Computed values

We ran r²SCAN on NaNd3GeS7 (P63) (at 600 K) and found that its phonon frequency below which 50% of the heat is carried for a grain size of 100 nm is 45 cm^-1 and its phonon frequency below which 90% of the heat is carried for a grain size of 100 nm is 115 cm^-1. When Y₃MgAlS₇ (P6₃) (at 300 kelvin) is calculated with r²SCAN, the phonon frequency below which 50% of the heat is carried for a grain size of 100 nm is 52 cm^-1 and the phonon frequency below which 90% of the heat is carried for a grain size of 100 nm is 191 cm^-1.